DFT results

rSCAN predicts that rhombohedral BiAlO3 (remark: doubtful: it includes the strain energy of another functional's geometry) has an E_form of -2.4 eV atom⁻¹.
MACE-MPA-0 (machine-learned potential) gives ZrNbCN (#123) a c44 of 105.0 GPa, a Poisson's ratio from the Hill-averaged bulk and shear moduli of 0.286, a longitudinal wave velocity of the polycrystalline aggregate of 8.052 km/s, a polycrystalline transverse sound velocity of 4.405 km/s and a θ_D^el of 643.0 K.
WC gives TiSiO4 (F222) (remark: doubtful: it includes the strain energy of another functional's geometry) an E_form of -2.9 eV atom⁻¹.
DFT (PBE) gives Mo3Ir3Ge2Si (#174) a mean density of states in a window of roughly ±0.2 eV centred on E_F of 0.924 states/eV per atom.